Simulation summary

With PBEsol, we obtain for a Hg-on-Ga substitution (Hg_Ga) in hexagonal Ga2Rh3La (P6/mmm) (doped with 8.33% mercury) a density of states within about 0.4 eV of the Fermi energy of 0.526 states/eV per atom.
With HSE06, we obtain for Ni substituting for Co (next to 12 Co) in IrCo7 (Fm-3m) (1 in 28) a density of states within about 0.4 eV of the Fermi energy of 0.272 states/eV per atom, a spin polarization around the Fermi energy of -44.95 %, a net spin magnetic moment per cell of 59.26 μ_B and a largest single-site spin moment (m_max) of 2.122 μ_B.
Calculations on Al substituting for Zn (9-fold site) in Pt2Zn3Ge2 (P63/mmc) (1 in 18) with r²SCAN+SOC yield a density of states within about 0.4 eV of the Fermi energy of 0.261 states/eV per atom.
With BLYP, we obtain for a neutral Ti monovacancy (v_Ti) (next to 4 C and 2 N) in tetragonal VTi3C2N2 (P4/mmm) (32-atom supercell) a density of states within about 0.4 eV of the Fermi energy of 0.431 states/eV per atom.
Calculations on hexagonal CuAuBa (P-6m2) with r²SCAN+SOC (remark: doubtful) yield a density of states within about 0.4 eV of the Fermi energy of 0.396 states/eV per atom.
Calculations on a neutral Y interstitial (Y_i) in tetragonal AgRuScY (P4mm) (32-atom supercell) with PBEsol yield a density of states within about 0.4 eV of the Fermi energy of 0.587 states/eV per atom.
With HSE06, we obtain for Cu substituting for Zn in Mg6IrZn (I4/mmm) (1 in 9) a density of states within about 0.4 eV of the Fermi energy of 0.257 states/eV per atom.
Calculations on monoclinic GeSi5C6 (Cm) with r²SCAN+D3(BJ)-ATM yield a density of states within about 0.4 eV of the Fermi energy of 0.072 states/eV per atom.